{"formula": "bare Ru(0001) versus bare a-HfO2", "case": "initial uptake of bis(ethylcyclopentadienyl)ruthenium with no inhibitor, precursor partial pressure 10 Pa", "xc": "transition-state theory on optB88-vdW//r2SCAN+rVV10 (no better than guessing on published processes)", "remark": "r2SCAN+rVV10 missed its lab check on sticking probabilities; first steps on ideal surfaces, not a film's selectivity; one patch of a glass that a learned potential made; this approach missed its lab check on selectivity; uptake on Ru(0001) may be too high; uptake on bare HfO2 may be too low", "log10 uptake-rate ratio, Ru(0001) vs. bare HfO2, at 350 °C": 12.0}